DFT results

crystal; theory; remark; result
elementary step Mo(PF)F2* + * → MoF2* + PF* on Mo(110); optB88-vdW//rev-vdW-DF2; the same calculation in rev-vdW-DF2 missed its lab check; activation energy from the adsorbed reactant 0.38 eV
HfCl(OH)3⁺ → OH⁺ + HfCl(OH)2 (gas phase); ωB97M-V//ωB97X-D3(BJ); not checked against measurements; ΔE of dissociation at 0 K 8.07 eV